* the gas-phase reaction Hf(N(CH3)2)3Cp → Hf(N(CH3)2)3 + Cp: ωB97M-V//PBE0-D3(BJ) (remark: not checked against measurements) heat of reaction, ΔH, at 298 K 430.1 kJ mol⁻¹
* Re-doped Σ3 (111)[1-10] symmetric tilt grain boundary in bcc Mo, one solute per 0.69 nm² of boundary area: DFT-PBEsol (remark: the same calculation in r2SCAN missed its lab check) energy change on moving the solute from a substitutional site in bulk Mo to the most stable segregation site -0.46 eV
* indium gallium oxide (amorphous, 2 In per 1 Ga), Ga atom (bonded to 5 O; 3.61 Å from the defect) at interstitial H (charge +1; as a hydroxyl; nearest metals Ga at 2.4 Å, In at 2.4 Å, Ga at 2.6 Å, Ga at 2.6 Å and In at 2.8 Å): DFT-r2SCAN (remark: not checked against measurements; a learned potential made the glass; includes a lasting rearrangement of the glass; without the cell's charged background, about 0.2 eV higher per unit of positive charge; with the core hole its sign may differ) initial-state Ga 1s core-level shift (CLS) from the mean Ga binding energy in the defect-free film -0.03 eV, ΔE_B(Ga 1s, initial state) with respect to the same site in the defect-free cell 0.18 eV
* gaseous Mo(PhEt)2, name: bis(ethylbenzene)molybdenum: r2SCAN-D4//ωB97X-D3(BJ) (remark: not checked against measurements) vertical IP 5.12 eV, adiabatic ionization potential 5.15 eV
* CH2C(C)CHC adsorbed on Ru(0001): r2SCAN+rVV10//rev-vdW-DF2 (remark: the same calculation in rev-vdW-DF2 missed its lab check) formation energy (reference species: CH4(g), H2(g)) 4.79 eV
* cubic diamond (carbon), substitutional Ag atom: DFT-HSE06 (remark: less sure for a partly filled d or f shell; the host's gap may be too narrow) (2-/-) double acceptor level above the valence band 4.41 eV, (2-/-) double acceptor level below the conduction band 0.89 eV
* wurtzite GaN with Lu on 50% of the cation sites, stress-free, one quasi-random Ga24Lu24N48 cell, uniform polarization reversal through the layered hexagonal structure: r2SCAN+rVV10 (remark: this method missed its lab check; real films switch at far lower fields) intrinsic E_c from the steepest slope of the path (forward) 12.0 MV/cm, backward intrinsic coercive field (maximum-slope estimate from the switching path) 12.1 MV/cm
* gas-phase DEA reaction IrOI + e⁻ → IrI + O⁻: B2GP-PLYP-D3(BJ)//ωB97X-D3(BJ) (remark: not checked against measurements; a ground state's spin is unsure) thermochemical threshold at 0 K 3.70 eV